Relaxed structures from a DFT study of Cl on C's site next to interstitial N in SiC (P63mc)

They can include metastable forms and reference structures, such as a clean host or a free molecule. Learned potentials proposed many of the starting structures, and made any amorphous part.

A periodic cell (C199ClNSi200), relaxed in HSE06:
401
Lattice="15.3642 0 0 -7.6821 13.3058 0 0 0 20.1129" pbc="T T T"
Si 15.362 0.001 0
Si -1.537 7.984 -0.001
Si -6.147 10.646 -0.001
Si 6.144 10.646 0
C 4.571 2.674 1.831
C 6.116 5.35 1.831
C 9.241 5.346 1.83
C -1.546 13.275 1.83
C 3.069 0 1.88
C 12.288 0.002 1.884
C 15.361 0.001 1.886
C 1.523 2.666 1.877
C 7.669 2.669 1.908
C 10.765 2.669 1.862
C 13.823 2.665 1.883
C -3.074 5.326 1.88
C -0.006 5.326 1.884
C 3.063 5.328 1.874
C -4.61 7.988 1.884
C -1.539 7.985 1.886
C 1.53 7.987 1.884
C 4.599 7.993 1.877
C 7.68 7.987 1.88
C -6.148 10.646 1.886
C -3.076 10.643 1.884
C -0.004 10.644 1.88
C 3.067 10.647 1.883
C 6.143 10.648 1.886
C 1.535 13.294 1.862
Si 6.06 1.728 2.394
Si 7.679 4.533 2.394
Si 9.263 1.749 2.453
Si -0.008 1.775 2.511
Si 3.051 1.775 2.498
Si 12.293 1.775 2.513
Si -1.541 4.438 2.514
Si 1.528 4.439 2.509
Si 4.598 4.442 2.484
Si 10.754 4.442 2.499
Si -3.075 7.099 2.515
Si -0.005 7.099 2.515
Si 3.066 7.102 2.509
Si 6.134 7.116 2.498
Si 9.22 7.105 2.509
Si -4.612 9.759 2.515
Si -1.54 9.758 2.515
Si 1.532 9.76 2.514
Si 4.604 9.765 2.511
Si 7.679 9.761 2.515
Si -6.15 12.42 2.515
Si -3.079 12.413 2.509
Si -0.007 12.417 2.499
Si 3.074 12.417 2.513
Si 6.142 12.421 2.517
C 6.053 1.73 4.238
C 7.675 4.538 4.238
Si 7.617 2.699 4.342
C -0.013 1.774 4.4
C 3.049 1.776 4.391
C 9.215 1.776 4.351
C 12.277 1.778 4.404
C -1.544 4.437 4.406
C 1.528 4.438 4.402
C 4.599 4.441 4.384
C 10.748 4.44 4.394
C -3.077 7.098 4.407
C -0.005 7.1 4.407
C 3.066 7.103 4.402
C 6.132 7.116 4.391
C 9.216 7.092 4.409
C -4.612 9.759 4.406
C -1.54 9.761 4.407
C 1.531 9.764 4.406
C 4.603 9.769 4.4
C 7.68 9.759 4.407
C -6.148 12.421 4.407
C -3.07 12.424 4.409
C -0.007 12.423 4.394
C 3.062 12.43 4.404
C 6.139 12.423 4.409
Si 3.071 0.003 5.028
Si 6.154 0.012 5.023
Si 12.282 0.005 5.04
Si 15.36 0.001 5.03
Si 1.517 2.663 5.021
Si 4.578 2.666 4.989
Si 10.748 2.678 5.034
Si 13.819 2.661 5.029
Si -0.009 5.326 5.029
Si 3.06 5.33 5.023
Si 6.126 5.347 4.989
Si 9.213 5.31 5.023
Si 12.286 5.325 5.032
Si -1.542 7.987 5.03
Si 1.529 7.99 5.029
Si 4.598 8 5.021
Si 7.679 7.984 5.028
Si 10.751 7.985 5.029
Si -6.148 10.646 5.03
Si -3.076 10.648 5.029
Si -0.005 10.649 5.032
Si 6.143 10.649 5.03
Si 3.069 10.652 5.029
Si 1.519 13.304 5.034
Cl 7.234 2.92 6.336
C 3.081 0.006 6.915
C 12.289 0.001 6.926
C 6.187 0.054 6.932
C -1.521 2.656 6.912
C 1.501 2.658 6.906
C 4.505 2.669 6.901
C 10.822 2.662 6.91
C -0.01 5.325 6.915
C 3.053 5.334 6.912
C 9.193 5.259 6.932
C 12.287 5.323 6.92
C 6.087 5.409 6.901
C -1.542 7.987 6.915
C 1.529 7.991 6.915
C 4.595 8.016 6.906
C 7.682 7.974 6.915
C 10.748 7.98 6.912
C -6.145 10.644 6.914
C -0.002 10.649 6.92
C 3.085 10.634 6.912
C 6.149 10.645 6.915
C -3.073 10.653 6.912
C 1.569 13.248 6.91
C -7.68 13.303 6.915
Si 1.534 0.885 7.546
Si 13.828 0.883 7.549
Si -0.01 3.549 7.547
Si 12.331 3.543 7.55
Si 2.995 3.554 7.543
Si -1.544 6.215 7.548
Si 1.52 6.219 7.544
Si 4.566 6.274 7.543
Si -3.077 8.873 7.548
Si -0.008 8.874 7.548
Si 3.067 8.879 7.547
Si 6.147 8.874 7.546
Si 9.216 8.87 7.546
Si -4.61 11.534 7.546
Si 1.561 11.5 7.55
Si 4.613 11.534 7.549
Si 7.684 11.531 7.545
Si 4.617 0.892 7.568
Si 10.742 0.895 7.579
Si 5.814 3.74 7.619
Si 7.682 6.201 7.568
Si 10.743 6.205 7.554
Si -1.538 11.544 7.554
Si 7.793 0.712 7.775
Si 9.426 3.539 7.775
N 8.384 2.256 8.147
C 1.538 0.884 9.437
C 13.832 0.885 9.442
C 0.019 3.547 9.438
C 3.081 3.542 9.434
C 6.156 3.542 9.41
C 12.341 3.547 9.444
C -1.527 6.21 9.437
C 1.543 6.206 9.434
C 4.619 6.205 9.434
C 10.784 6.252 9.443
C -3.07 8.869 9.438
C 0.004 8.862 9.437
C 3.084 8.855 9.438
C 6.149 8.871 9.437
C 9.221 8.874 9.438
C -4.611 11.528 9.438
C -1.559 11.485 9.443
C 1.562 11.49 9.444
C 4.613 11.53 9.442
C 7.684 11.531 9.437
C 4.614 0.869 9.456
C 10.747 0.892 9.475
C 7.7 6.214 9.456
C 7.644 0.646 9.632
C 9.409 3.702 9.632
Si 7.825 2.579 9.829
Si 12.29 0.001 10.071
Si 4.626 2.643 10.068
Si -1.511 2.658 10.066
Si 1.546 2.657 10.062
Si 10.819 2.678 10.133
Si -3.062 5.325 10.06
Si 0.007 5.321 10.058
Si 3.08 5.319 10.057
Si 6.169 5.317 10.068
Si 9.273 5.404 10.143
Si -4.598 8.001 10.063
Si -1.533 7.982 10.059
Si 1.541 7.979 10.058
Si 4.618 7.978 10.062
Si 7.686 7.989 10.064
Si -6.147 10.645 10.06
Si -3.082 10.627 10.063
Si 0.004 10.635 10.06
Si 3.088 10.624 10.066
Si 6.148 10.646 10.06
Si -1.58 13.219 10.143
Si 1.555 13.242 10.133
Si -7.682 13.303 10.06
Si -4.612 13.3 10.064
C 7.706 2.647 11.881
C 1.547 2.657 11.945
C 4.622 2.657 11.943
C -3.066 5.322 11.948
C 0.006 5.32 11.943
C 3.08 5.318 11.941
C 6.156 5.314 11.943
C -1.533 7.982 11.945
C 1.542 7.98 11.943
C 4.618 7.977 11.945
C -6.144 10.644 11.947
C 0.004 10.639 11.948
C 6.151 10.642 11.946
C -7.677 13.303 11.946
C -1.521 2.656 11.953
C 10.792 2.651 12
C 9.229 5.359 12.006
C -4.607 7.989 11.952
C 7.687 7.988 11.951
C -3.076 10.64 11.952
C 3.085 10.635 11.953
C -4.61 13.3 11.951
C -1.562 13.279 12.006
C 1.564 13.279 12
C 4.622 13.299 11.959
Si 6.18 1.774 12.549
Si 7.699 4.406 12.549
Si 0.011 1.77 12.576
Si 3.084 1.769 12.572
Si 9.222 1.773 12.565
Si 12.312 1.764 12.6
Si -1.53 4.432 12.573
Si 1.543 4.432 12.569
Si 4.619 4.43 12.567
Si 10.764 4.436 12.589
Si -3.07 7.097 12.574
Si 0.004 7.094 12.57
Si 3.079 7.093 12.569
Si 6.156 7.089 12.572
Si 9.222 7.114 12.604
Si -4.608 9.757 12.579
Si -1.535 9.756 12.574
Si 1.543 9.754 12.573
Si 4.618 9.75 12.576
Si 7.684 9.759 12.576
Si -6.145 12.417 12.576
Si -3.086 12.407 12.604
Si 0.004 12.411 12.589
Si 3.093 12.406 12.6
Si 6.153 12.415 12.578
C 0.007 1.771 14.467
C 3.079 1.771 14.463
C 6.154 1.773 14.456
C 9.225 1.771 14.467
C 12.306 1.766 14.485
C -1.531 4.433 14.465
C 1.54 4.433 14.46
C 4.613 4.433 14.458
C 7.688 4.429 14.456
C 10.763 4.436 14.477
C -3.071 7.097 14.466
C 0.003 7.095 14.463
C 3.077 7.095 14.46
C 6.152 7.093 14.463
C 9.222 7.107 14.486
C -4.609 9.758 14.469
C -1.535 9.756 14.466
C 1.541 9.755 14.465
C 4.616 9.753 14.467
C 7.684 9.758 14.467
C -6.145 12.417 14.467
C -3.081 12.411 14.486
C 0.004 12.412 14.477
C 3.087 12.41 14.485
C 6.153 12.415 14.47
Si 6.148 -0.001 15.079
Si -1.528 2.659 15.09
Si 1.542 2.659 15.08
Si 4.619 2.658 15.074
Si 7.688 2.658 15.075
Si 10.76 2.657 15.084
Si -3.067 5.322 15.085
Si 0.004 5.321 15.081
Si 3.077 5.32 15.075
Si 6.154 5.316 15.074
Si 9.22 5.321 15.079
Si -4.605 7.987 15.091
Si -1.534 7.982 15.084
Si 1.54 7.981 15.081
Si 4.614 7.98 15.08
Si 7.683 7.987 15.089
Si -6.145 10.644 15.087
Si -3.074 10.64 15.091
Si 0.003 10.64 15.085
Si 3.079 10.639 15.09
Si 6.149 10.643 15.088
Si -7.679 13.304 15.088
Si -4.611 13.303 15.089
Si 1.543 13.303 15.084
Si 4.619 13.3 15.097
C 0.001 0 16.974
C 3.069 0 16.972
C 6.146 -0.001 16.968
C -1.532 2.661 16.974
C 1.536 2.66 16.966
C 4.61 2.661 16.963
C 7.684 2.66 16.965
C 10.758 2.66 16.972
C -3.067 5.323 16.969
C 0.002 5.322 16.968
C 3.071 5.323 16.959
C 6.146 5.322 16.963
C 9.22 5.323 16.968
C -4.606 7.987 16.973
C -1.535 7.983 16.971
C 1.537 7.982 16.968
C 4.61 7.985 16.966
C 7.681 7.987 16.972
C -6.146 10.645 16.973
C -3.074 10.64 16.973
C 0.002 10.64 16.969
C 3.075 10.641 16.974
C 6.146 10.645 16.974
C 1.539 13.304 16.972
C 4.614 13.303 16.98
Si 1.535 0.888 17.598
Si 4.607 0.886 17.586
Si 7.684 0.888 17.589
Si 10.758 0.886 17.595
Si 13.83 0.887 17.602
Si 0.001 3.55 17.596
Si 6.148 3.547 17.584
Si 9.219 3.547 17.589
Si 12.295 3.55 17.593
Si 3.069 3.551 17.582
Si -1.534 6.21 17.597
Si 1.536 6.21 17.593
Si 4.605 6.211 17.582
Si 7.682 6.212 17.586
Si 10.761 6.212 17.587
Si -3.07 8.869 17.601
Si 0.001 8.868 17.597
Si 3.072 8.869 17.596
Si 6.145 8.871 17.598
Si 9.22 8.871 17.598
Si -4.609 11.531 17.598
Si -1.536 11.526 17.587
Si 1.537 11.528 17.593
Si 4.61 11.53 17.602
Si 7.682 11.532 17.601
C 1.533 0.889 19.491
C 4.604 0.887 19.476
C 7.68 0.888 19.485
C 10.755 0.887 19.487
C 13.827 0.889 19.494
C 9.217 3.55 19.485
C -0.004 3.552 19.488
C 3.06 3.556 19.47
C 6.142 3.551 19.48
C 12.294 3.553 19.484
C -1.536 6.212 19.489
C 1.531 6.213 19.486
C 4.596 6.217 19.47
C 7.68 6.214 19.476
C 10.764 6.217 19.473
C -3.073 8.871 19.492
C -0.002 8.869 19.489
C 3.068 8.872 19.488
C 6.143 8.873 19.491
C 9.218 8.872 19.491
C -4.611 11.531 19.491
C -1.538 11.52 19.473
C 1.534 11.528 19.484
C 4.608 11.532 19.494
C 7.681 11.533 19.493
Si 3.07 0 20.105
Si 12.291 0 20.111
Si -1.538 2.664 20.109
Si 1.53 2.665 20.103
Si 4.589 2.668 20.071
Si 7.678 2.663 20.094
Si 10.761 2.664 20.092
Si -3.071 5.326 20.105
Si -0.003 5.325 20.109
Si 3.065 5.327 20.098
Si 6.13 5.336 20.071
Si 9.23 5.336 20.073
Si -4.609 7.986 20.108
Si 1.533 7.985 20.109
Si 4.603 7.988 20.103
Si 7.681 7.987 20.105
Si -3.074 10.643 20.108
Si -0.002 10.642 20.105
Si 3.07 10.645 20.109
Si -1.542 13.289 20.073
Si 1.537 13.299 20.092

A periodic cell (C199ClNSi200), relaxed in HSE06:
401
Lattice="15.3642 0 0 -7.6821 13.3058 0 0 0 20.1129" pbc="T T T"
Si -0.001 0 0.003
Si -0.001 5.324 -0.001
Si -1.536 7.983 -0.001
Si 1.535 7.983 -0.001
Si -6.146 10.645 0.003
Si 6.145 10.645 0.003
C 4.567 2.677 1.815
C 10.796 2.678 1.815
C 6.111 5.351 1.815
C 9.253 5.351 1.815
C -1.544 13.262 1.815
C 1.543 13.262 1.815
C -0.001 0.001 1.89
C 3.072 0.001 1.885
C 12.291 0.001 1.885
C -1.532 2.664 1.884
C 1.531 2.664 1.884
C 7.682 2.662 1.906
C -3.069 5.325 1.877
C -0.001 5.324 1.886
C 3.068 5.325 1.877
C -4.605 7.987 1.884
C -1.536 7.983 1.886
C 1.535 7.983 1.886
C 4.604 7.987 1.884
C 7.682 7.984 1.885
C -6.146 10.645 1.89
C -3.074 10.639 1.884
C -0.001 10.64 1.877
C 3.073 10.639 1.884
C 6.145 10.645 1.89
Si 6.035 1.711 2.364
Si 9.329 1.711 2.364
Si 7.682 4.563 2.364
Si -0.001 1.776 2.517
Si 3.06 1.776 2.509
Si 12.303 1.776 2.509
Si -1.535 4.437 2.515
Si 1.534 4.437 2.515
Si 4.604 4.438 2.487
Si 10.759 4.438 2.487
Si -3.071 7.098 2.515
Si -0.001 7.097 2.516
Si 3.07 7.098 2.515
Si 6.137 7.106 2.509
Si 9.226 7.106 2.509
Si -4.609 9.757 2.517
Si -1.536 9.756 2.515
Si 1.535 9.756 2.515
Si 4.608 9.757 2.517
Si 7.682 9.758 2.519
Si -6.147 12.419 2.519
Si -3.078 12.408 2.509
Si -0.001 12.414 2.487
Si 3.077 12.408 2.509
Si 6.146 12.419 2.519
Si 7.682 2.662 4.077
C 6.059 1.725 4.19
C 9.304 1.725 4.19
C 7.682 4.535 4.19
C -0.001 1.776 4.409
C 3.078 1.782 4.408
C 12.286 1.782 4.408
C -1.539 4.437 4.407
C 1.538 4.437 4.407
C 4.615 4.432 4.387
C 10.748 4.432 4.387
C -3.074 7.095 4.407
C -0.001 7.097 4.408
C 3.073 7.095 4.407
C 6.142 7.089 4.408
C 9.222 7.089 4.408
C -4.608 9.757 4.409
C -1.535 9.759 4.407
C 1.534 9.759 4.407
C 4.607 9.757 4.409
C 7.682 9.754 4.411
C -6.143 12.421 4.411
C -3.065 12.42 4.408
C -0.001 12.427 4.387
C 3.063 12.42 4.408
C 6.142 12.421 4.411
Si -0.001 0.002 5.032
Si 3.08 0.005 5.032
Si 6.158 0.023 5.006
Si 9.205 0.023 5.006
Si 12.284 0.005 5.032
Si 1.538 2.663 5.031
Si 4.635 2.661 5.006
Si 10.728 2.661 5.006
Si 13.825 2.663 5.031
Si -0.001 5.323 5.03
Si 3.078 5.32 5.028
Si 6.159 5.3 5.006
Si 9.204 5.3 5.006
Si 12.285 5.32 5.028
Si -1.537 7.984 5.03
Si 1.536 7.984 5.03
Si 4.609 7.981 5.031
Si 7.682 7.976 5.032
Si 10.754 7.981 5.031
Si -6.145 10.644 5.032
Si -3.071 10.647 5.031
Si 3.07 10.647 5.031
Si 6.144 10.644 5.032
Si -0.001 10.651 5.028
Cl 7.682 2.662 6.024
C -0.001 0.001 6.918
C 3.08 0.005 6.92
C 12.283 0.005 6.92
C 6.169 0.051 6.927
C 9.194 0.051 6.927
C 1.545 2.66 6.916
C 4.665 2.657 6.927
C 10.698 2.657 6.927
C 13.818 2.66 6.916
C -0.001 5.321 6.915
C 3.084 5.316 6.916
C 6.177 5.276 6.927
C 9.186 5.276 6.927
C 12.279 5.316 6.916
C -1.538 7.985 6.915
C 1.537 7.985 6.915
C 4.614 7.977 6.916
C 7.682 7.975 6.92
C 10.749 7.977 6.916
C -6.145 10.645 6.918
C 6.144 10.645 6.918
C -3.07 10.654 6.916
C -0.001 10.658 6.916
C 3.069 10.654 6.916
Si 1.539 0.886 7.549
Si 13.824 0.886 7.549
Si -0.001 3.547 7.547
Si -1.541 6.207 7.545
Si 1.54 6.207 7.545
Si -3.075 8.872 7.547
Si -0.001 8.876 7.545
Si 3.074 8.872 7.547
Si 6.147 8.869 7.549
Si 9.216 8.869 7.549
Si -4.609 11.535 7.549
Si 4.608 11.535 7.549
Si 7.682 11.532 7.547
Si 4.616 0.891 7.571
Si 10.748 0.891 7.571
Si 3.09 3.541 7.551
Si 12.273 3.541 7.551
Si 4.625 6.199 7.551
Si 7.682 6.202 7.571
Si 10.739 6.199 7.551
Si -1.535 11.551 7.551
Si 1.534 11.551 7.551
Si 7.682 0.865 7.748
Si 6.126 3.56 7.748
Si 9.238 3.56 7.748
N 7.682 2.662 8.156
C 1.535 0.885 9.44
C 13.828 0.885 9.44
C -0.001 3.547 9.437
C 3.053 3.544 9.443
C 12.31 3.544 9.443
C -1.537 6.21 9.435
C 1.536 6.21 9.435
C 4.603 6.229 9.443
C 10.76 6.229 9.443
C -3.074 8.872 9.437
C -0.001 8.871 9.435
C 3.073 8.872 9.437
C 6.147 8.873 9.44
C 9.216 8.873 9.44
C -4.612 11.533 9.44
C -1.55 11.518 9.443
C 1.549 11.518 9.443
C 4.611 11.533 9.44
C 7.682 11.532 9.438
C 4.614 0.891 9.467
C 10.749 0.891 9.467
C 7.682 6.204 9.467
C 7.682 0.748 9.61
C 6.025 3.618 9.61
C 9.338 3.618 9.61
Si 7.682 2.662 9.996
Si 3.072 0 10.068
Si 12.291 0 10.068
Si -1.529 2.66 10.061
Si 1.528 2.66 10.061
Si 4.567 2.666 10.128
Si 10.796 2.666 10.128
Si -3.074 5.323 10.059
Si -0.001 5.322 10.056
Si 3.073 5.323 10.059
Si 6.12 5.357 10.128
Si 9.243 5.357 10.128
Si -4.607 7.992 10.061
Si -1.537 7.984 10.056
Si 1.536 7.984 10.056
Si 4.606 7.992 10.061
Si 7.682 7.984 10.068
Si -6.148 10.646 10.06
Si -3.079 10.639 10.061
Si -0.001 10.645 10.059
Si 3.078 10.639 10.061
Si 6.147 10.646 10.06
Si -7.683 13.304 10.06
Si -1.554 13.268 10.128
Si 1.553 13.268 10.128
C -0.001 -0.001 11.947
C -1.534 2.659 11.949
C 1.533 2.659 11.949
C -3.074 5.323 11.946
C -0.001 5.322 11.942
C 3.073 5.323 11.946
C -4.611 7.988 11.949
C -1.537 7.984 11.942
C 1.536 7.984 11.942
C 4.61 7.988 11.949
C -6.147 10.646 11.947
C -3.077 10.644 11.949
C -0.001 10.645 11.946
C 3.076 10.644 11.949
C 6.146 10.646 11.947
C 4.588 2.652 11.996
C 7.682 2.662 11.954
C 10.775 2.652 11.996
C 6.143 5.346 11.996
C 9.22 5.346 11.996
C 7.682 7.991 11.956
C -4.616 13.303 11.956
C -1.556 13.293 11.996
C 1.555 13.293 11.996
C 4.615 13.303 11.956
Si -0.001 1.773 12.575
Si 3.061 1.767 12.596
Si 6.15 1.778 12.584
Si 9.213 1.778 12.584
Si 12.302 1.767 12.596
Si -1.536 4.434 12.571
Si 1.535 4.434 12.571
Si 4.607 4.437 12.589
Si 7.682 4.43 12.584
Si 10.756 4.437 12.589
Si -3.074 7.098 12.571
Si -0.001 7.097 12.569
Si 3.073 7.098 12.571
Si 6.146 7.11 12.596
Si 9.217 7.11 12.596
Si -4.611 9.759 12.575
Si -1.539 9.758 12.571
Si 1.538 9.758 12.571
Si 4.61 9.759 12.575
Si 7.682 9.762 12.576
Si -6.149 12.417 12.576
Si -3.085 12.413 12.596
Si -0.001 12.417 12.589
Si 3.084 12.413 12.596
Si 6.148 12.417 12.576
C -0.001 1.772 14.466
C 3.064 1.769 14.481
C 6.143 1.773 14.477
C 9.22 1.773 14.477
C 12.299 1.769 14.481
C -1.536 4.434 14.463
C 1.534 4.434 14.463
C 4.605 4.438 14.476
C 7.682 4.438 14.477
C 10.758 4.438 14.476
C -3.074 7.099 14.463
C -0.001 7.097 14.462
C 3.073 7.099 14.463
C 6.146 7.107 14.481
C 9.217 7.107 14.481
C -4.612 9.759 14.466
C -1.539 9.757 14.463
C 1.538 9.757 14.463
C 4.611 9.759 14.466
C 7.682 9.762 14.468
C -6.149 12.417 14.468
C -3.082 12.415 14.481
C -0.001 12.415 14.476
C 3.081 12.415 14.481
C 6.148 12.417 14.468
Si -0.001 -0.001 15.088
Si 6.143 -0.001 15.086
Si 9.221 -0.001 15.086
Si -1.532 2.66 15.087
Si 1.531 2.66 15.087
Si 4.606 2.66 15.086
Si 7.682 2.662 15.084
Si 10.757 2.66 15.086
Si -3.07 5.325 15.081
Si -0.001 5.322 15.081
Si 3.069 5.325 15.081
Si 6.145 5.326 15.086
Si 9.218 5.326 15.086
Si -4.609 7.989 15.087
Si -1.537 7.984 15.081
Si 1.536 7.984 15.081
Si 4.608 7.989 15.087
Si 7.682 7.992 15.093
Si -6.147 10.646 15.088
Si -3.077 10.642 15.087
Si -0.001 10.641 15.081
Si 3.076 10.642 15.087
Si 6.146 10.646 15.088
Si -4.617 13.302 15.093
Si 4.616 13.302 15.093
C -0.001 0 16.975
C -1.532 2.661 16.97
C 1.531 2.661 16.97
C 4.605 2.662 16.971
C 7.682 2.662 16.968
C 10.758 2.662 16.971
C -3.067 5.326 16.963
C -0.001 5.323 16.969
C 3.066 5.326 16.963
C 6.142 5.326 16.971
C 9.221 5.326 16.971
C -4.608 7.989 16.97
C -1.537 7.984 16.969
C 1.536 7.984 16.969
C 4.607 7.989 16.97
C 7.682 7.99 16.975
C -6.147 10.645 16.975
C -3.076 10.641 16.97
C -0.001 10.638 16.963
C 3.075 10.641 16.97
C 6.146 10.645 16.975
C -4.615 13.303 16.975
C -1.538 13.302 16.971
C 1.537 13.302 16.971
C 4.614 13.303 16.975
Si 1.534 0.888 17.601
Si 4.604 0.885 17.588
Si 7.682 0.887 17.585
Si 10.759 0.885 17.588
Si 13.829 0.888 17.601
Si 6.145 3.549 17.585
Si 9.218 3.549 17.585
Si -0.001 3.551 17.599
Si 3.064 3.553 17.585
Si 12.299 3.553 17.585
Si -1.534 6.211 17.595
Si 1.533 6.211 17.595
Si 4.6 6.215 17.585
Si 7.682 6.215 17.588
Si 10.763 6.215 17.585
Si -3.072 8.87 17.599
Si -0.001 8.868 17.595
Si 3.071 8.87 17.599
Si 6.144 8.873 17.601
Si 9.219 8.873 17.601
Si -4.61 11.53 17.601
Si -1.537 11.522 17.585
Si 1.536 11.522 17.585
Si 4.609 11.53 17.601
Si 7.682 11.532 17.603
C 1.534 0.888 19.493
C 4.604 0.885 19.475
C 7.682 0.885 19.479
C 10.759 0.885 19.475
C 13.829 0.888 19.493
C 6.143 3.55 19.479
C 9.22 3.55 19.479
C -0.001 3.551 19.491
C 3.057 3.558 19.468
C 12.306 3.558 19.468
C -1.533 6.212 19.488
C 1.532 6.212 19.488
C 4.593 6.218 19.468
C 7.682 6.215 19.475
C 10.77 6.218 19.468
C -3.071 8.87 19.491
C -0.001 8.866 19.488
C 3.07 8.87 19.491
C 6.144 8.872 19.493
C 9.219 8.872 19.493
C -4.61 11.53 19.493
C -1.537 11.515 19.468
C 1.536 11.515 19.468
C 4.609 11.53 19.493
C 7.682 11.532 19.495
Si 3.071 -0.001 20.109
Si 12.293 -0.001 20.109
Si -1.533 2.664 20.108
Si 1.532 2.664 20.108
Si 4.586 2.669 20.062
Si 7.682 2.662 20.083
Si 10.777 2.669 20.062
Si -3.066 5.327 20.101
Si 3.065 5.327 20.101
Si 6.127 5.338 20.062
Si 9.236 5.338 20.062
Si -4.606 7.986 20.108
Si 4.605 7.986 20.108
Si 7.682 7.986 20.109
Si -3.073 10.641 20.108
Si -0.001 10.637 20.101
Si 3.072 10.641 20.108
Si -1.542 13.283 20.062
Si 1.54 13.283 20.062
